DFT-HSE06 run on K3O(OH) [R3c] finished: theoretical energy band gap = 3.17 eV
r2SCAN+U run on Cr2Tl2O7 [I4_1/a] finished: formation energy = -1.47 eV atom⁻¹